DFT results

compound; case; functional; remark; transition-state energy referenced to the reactants at infinite separation [eV]; activation barrier from the adsorbed state [eV]; shift of the transition-state energy by the inhibitor, inhibited less uninhibited surface, each at its best site [eV]
a-SiO2 slab with 4.1 surface OH per nm²; "reaction O-H* + Ru(tmm)(CO)3 → O-Ru(CO)3(tmm·H)* (Ru(tmm)(CO)3 = tricarbonyl(trimethylenemethane)ruthenium) at a full inhibitor layer of trimethoxy(phenyl)silane (bound by SiPh(OMe)3 + H* → SiC8H11O2* + CH4O; 2.1 per nm²), less one molecule per cell,, supercell area of 1.45 nm²"; rev-vdW-DF2//r²SCAN+rVV10; "not checked against measurements; from a constrained structure, not a true saddle; one patch of a glass that a learned potential made; the reference layer relaxed to a lower form; the slab has a lower form"; 0.94; 1.62; 0.70